Computed values

DFT-HSE06 predicts that the silicon–vacancy complex (Si_Hf–V_O) in ferroelectric orthorhombic HfO2 (charge -1, spin 1/2, on the O site with 3 Hf at a mean 2.10 Å, about C1 symmetry, nucleus: Si with 2 O at 1.74 to 1.75 Å, part of the defect and with the most spin) (remark: the electron may be partly the host's own; the isotropic part lacks core polarization) has a principal ²⁹Si hyperfine value (smallest in size) of -632 MHz, a principal ²⁹Si hyperfine value (middle in size) of -640 MHz and a principal ²⁹Si hyperfine value (largest in size) of -816 MHz.
r2SCAN+rVV10//rev-vdW-DF2 gives O abstraction from HCOOH* to give CHOH* and O* on Ru(10-15) bearing 1.8 PhEt per nm² (1.69 nm² cell, PhEt: ethylbenzene) (remark: the same calculation in rev-vdW-DF2 missed its lab check on clean surfaces' barriers; any barrier to entering the layer is left out) an energy of the transition state relative to the gas-phase reactant of -0.67 eV.
HSE06 on r2SCAN geometries predicts that the Ga vacancy at the Ga core of the 90° Shockley partial in GaSb [F-43m] (Burgers vector 1/6⟨112⟩, line along ⟨110⟩, glide plane (111), core structure: glide set, with the double-period reconstruction, one defect per 17.3 Å of line) (remark: the same calculation in r2SCAN missed its lab check in Si; includes the potential of a charged line, which depends on the cell; an electronic state is unsure) has a binding energy to the dislocation (positive if they attract, Fermi level 0.1 eV above the valence band) of 1.90 eV and a binding energy to the dislocation (positive if they attract, Fermi level 0.68 eV above the valence band) of 0.41 eV.
r2SCAN+rVV10//rev-vdW-DF2 predicts that Al(C2H5)2Br adsorbed on Al-terminated D023-ZrAl3(110) (remark: the same calculation in rev-vdW-DF2 missed its lab check on binding energies; some starts fell apart, so it may be short-lived) has a harmonic free energy of adsorption at 10 Pa (200 °C) of -0.45 eV, a harmonic free energy of adsorption at 10 Pa (300 °C) of -0.17 eV and a harmonic free energy of adsorption at 10 Pa (400 °C) of 0.10 eV.
RPBE ΔSCF on r2SCAN+rVV10 geometries predicts that a surface Ti atom (bonded to 8 Si, and to Cl and W of the adsorbate; level with the adsorbate-free surface's top heavy atom; one of 2 alike) beside intact adsorbed WCl5 on clean C54 TiSi2(001) surface (adsorption density 0.64 nm⁻²) (remark: its lab check passed, but had no case like this; the thin slab distorts; the surface is metastable, as it has a lower form; at best metastable, as a reacted form is lower) has a core-level Ti 2p3/2 binding-energy shift (relative to the substrate's own line) of 0.61 eV.
PBEsol ΔSCF on r2SCAN+rVV10 geometries predicts that a C atom (bonded to 2 H and C, and to N of the surface) of intact adsorbed C2H4 on bare β-Si3N4 (0001) surface (adsorption density 0.67 nm⁻²) (remark: not checked against measurements; the surface is metastable, as it has a lower form) has a core-level C 1s binding-energy shift (relative to C bonded to 2 H and C in gaseous C2H4) of 0.51 eV.
HSE06 ΔSCF on r2SCAN+rVV10 geometries gives a C atom (bonded to 3 H and N; one of 2 alike) of intact adsorbed HNMe2 on bare GaN(10-10) (coverage 1.01 per nm²) (remark: not checked against measurements) a core-level C 1s binding-energy shift (relative to C bonded to 3 H and N in gaseous HNMe2) of 0.10 eV.
LAK on r2SCAN geometries gives the P-4m2 phase of Si3Ge with bismuth substituted for 0.521% of its silicon atoms (1.9×10²⁰ dopants per cm³) (chemically ordered alloy, supercell of neutral dopants, mm2 dopant site with 2 Si and 2 Ge nearest neighbors, lattice constants from undoped r2SCAN, SOC not included) (remark: the same calculation in HSE06 missed its lab check; another form is close in energy, and other methods may prefer it; the sampled k-points may miss some valleys) an optical effective mass (undoped host with as many electrons in jellium) of 0.444 m_e and a unscreened plasma energy (undoped host with as many electrons in jellium) of 0.765 eV.
DD-PBE0 on HSE06 geometries gives N on P's site next to Si on Ga's site in zinc-blende GaP [F-43m] (charge 0, spin 1/2, about Cs symmetry, nucleus: Ga with 4 P at 2.35 to 2.41 Å, 4.07 Å from the atom with the most spin, mean of 2 alike) (remark: probably depends on the cell's size; the isotropic part lacks core polarization) an isotropic ⁶⁹Ga hyperfine coupling a of 191 MHz and an axial ⁶⁹Ga hyperfine coupling b (A∥ = a + 2b) of 4.50 MHz.
DFT-HSE06 predicts that a Si vacancy near the interface of HfO2/SiO2 on Si0.75Ge0.25(001) strained to Si (1.6 Å into the Si0.75Ge0.25 from interface 4, the lower (001) face of Si0.75Ge0.25 against SiO2, at a site bonded to 4 Si, Fermi level at the VBM of Si0.75Ge0.25, against Si) (remark: one site in one model; the defect moves or rebonds away from this site; not checked against measurements) has a formation energy (charge +2) of 3.09 eV.
RPBE//rev-vdW-DF2 predicts that the reaction Hf(N(CH3)2)4(g) + 1/2 Si2H6(g) → HfSi(s) + 4 CH3NCH2(g) + 7/2 H2(g) (remark: this method missed its lab check, putting depositions too far uphill) has an electronic reaction energy of 4.12 eV, a reaction free energy with each gas at 1 bar (200 °C) of -0.36 eV, a reaction free energy with each gas at 1 bar (300 °C) of -1.15 eV and a reaction free energy with each gas at 1 bar (400 °C) of -1.94 eV.
r2SCAN with a full core hole gives an O atom (neighbours In at 2.04 Å (which has 4 O), In at 2.13 Å (5 O), In at 2.18 Å (6 O)) in amorphous indium gallium zinc oxide with an atomic ratio of In:Ga:Zn = 2:1:3 (sample 3, generated by quenching, no defect introduced, smeared by 1 eV, energy axis anchored to the peak position measured for ZnO) (remark: not checked against measurements; a learned potential made the glass) a peak cross-section of the O K-edge absorption (1st of 3 peaks) of 0.69 Mb, a peak cross-section of the O K-edge absorption (2nd of 3 peaks) of 0.74 Mb and a peak cross-section of the O K-edge absorption (3rd of 3 peaks) of 0.86 Mb.
r2SCAN ΔSCF gives the magnesium–phosphorus complex (Mg_Si–P_C) in 4H-SiC (4H polytype, charge -1, on the C site with 4 Si at 1.89 Å and the Si site with 4 C at 1.88 to 1.89 Å, atom: Mg with 4 C at 2.04 to 2.58 Å and 1 P at 2.32 Å, part of the defect) (remark: such values missed their lab check, which had only other elements; the frozen core may make Mg's shifts 10 to 20% too large) a core-level Mg 2p binding-energy shift (relative to Mg on Si's site at charge -2) of 0.52 eV, an initial-state part of the Mg 2p shift (relative to Mg on Si's site at charge -2) of 0.60 eV and a final-state (screening) part of the Mg 2p shift (relative to Mg on Si's site at charge -2) of -0.08 eV.
r2SCAN+rVV10 on rescaled rev-vdW-DF2 geometries gives outward migration of atomic fluorine at the scandium-terminated (010) surface of ScSi (b > a > c, F adlayer at 10.3 atoms nm⁻², 6 per cell, its weakest-bound atom from the most stable site 2.15–4.3 Å deep to the most stable site no deeper than 2.15 Å, other adatoms left on the surface) (remark: not checked against measurements; a whole plane shifted sideways, so it may depend on the slab's size; the saddle leads to a state with a displaced host atom; the saddle leads to a state with another adatom moved) an overall barrier (without zero-point energy) of 1.49 eV.
r2SCAN on rescaled PBEsol geometries predicts that a free-standing 1.19 nm thick (0001) film of Co [P63/mmc] (6 layers of atoms, upper face decorated with ordered hydrogen adatoms at an areal density of 9.6 nm⁻²) has a density of states at the Fermi level (per atom of the conductor) of 0.601 states/(eV atom).
DFT-HSE06 predicts that Si in place of C close to the boundary between the SiO2 film and the 4H-SiC(11-20) substrate (3.8 Å into the 4H-SiC from interface 1, at a site bonded to 4 Si, Fermi level at the VBM of 4H-SiC, against Si and graphite) (remark: one site in one model; not checked against measurements) has a formation energy (charge +2) of 4.16 eV, a formation energy (charge +1) of 3.99 eV and a formation energy (charge 0) of 4.27 eV.
RPBE on r2SCAN geometries gives diffusion of interstitial tungsten in TaN [P-62m] (remark: not checked against measurements; may not be converged with the cell's size) a solution energy at the highest saddle (against bulk W) of 11.93 eV.
ωB97M-V/SMD//B3LYP-D4 predicts that the sixth transition state in the aqueous cleavage of the Si-N bond of Si(NH2)2(OH)-N(SiH3)2 (a cluster model of silicon nitride) by two HF (3 further explicit waters, etchant at 1 mol/L, its parts already together, associative path; at this point: Si-N breaks) has a Si-N Wiberg bond order (bond to the leaving group) of 0.12, an intrinsic atomic orbital charge on the central Si of 1.88 e and an intrinsic atomic orbital charge on the leaving N of -1.15 e.
DFT-r2SCAN predicts that a Zn atom (bonded to 4 O at 1.92 to 2.25 Å) in amorphous indium gallium zinc oxide with an atomic ratio of In:Ga:Zn = 5:1:6 (defect-free, melt-quenched sample 7) (remark: such values missed their lab check; a learned potential made the glass) has a quadrupole coupling C_Q of ⁶⁷Zn of -32.3 MHz and a field-gradient asymmetry η of 0.77.
DFT-r2SCAN predicts that one excess Ti atom in amorphous Si-rich silicon nitride (SiN) hydrogenated to 13 at.% H (charge state +1, averaged over cells) (remark: the glass is a bond-switching model) has a net spin moment (at the start of migration) of 1 μB, a distance from Ti to its nearest atom (at the start of migration) of 1.85 Å and a strain energy of the glass (at the start of migration) of 5.59 eV.
rev-vdW-DF2 gives MoF5(ads) on Si-terminated t-MoSi2(112) (Cl precoverage = 6.5 nm⁻²) (surface cell area 1.24 nm²) (remark: the surface itself rearranges; the layer rearranges into a higher form than its reference, and a lower one may exist; may include a further rebuilding of the surface) a net Bader charge on the adsorbate of -0.70 e, a work function change on adsorption of 0.18 eV and a highest harmonic wavenumber of the adsorbate of 686 cm-1.
rev-vdW-DF2 gives adsorbed CH2CH on Al-terminated Ni2Al3(10-11) (remark: this method missed its lab check) a formation energy (against CH4(g) and H2(g)) of 1.52 eV.
HSE06-D3(BJ)//r2SCAN+rVV10 gives a neutral Ga atom on Si's site in H-covered 4H-SiC(11-20) (1.07 nm² cell) (remark: its k-points omit Γ, so the gap may be too wide) a calculated gap of the thin slab with its surface states (with Ga in the top atomic layer) of 0.80 eV, a highest occupied level of the slab (with Ga in the top atomic layer, relative to vacuum) of -5.87 eV, a lowest unoccupied level of the slab (with Ga in the top atomic layer, relative to vacuum) of -5.07 eV, a calculated gap of the thin slab with its surface states (with Ga in the top atomic layer, without that site's H) of 3.53 eV, a highest occupied level of the slab (with Ga in the top atomic layer, without that site's H, relative to vacuum) of -5.68 eV and a lowest unoccupied level of the slab (with Ga in the top atomic layer, without that site's H, relative to vacuum) of -2.15 eV.
r2SCAN+rVV10 gives a supported Pd4 cluster on the bare (10-10) facet of ZnO in the wurtzite (B4) structure (most stable configuration found, no reaction with the surface) (remark: this method missed its lab check) a binding energy per atom against isolated adatoms (positive if bound) of 0.81 eV, an energy to detach one atom as an isolated adatom of 1.24 eV, a binding energy per atom against free atoms (positive if bound) of 3.03 eV and an energy to split into adsorbed clusters of 2 and 2 atoms of 1.84 eV.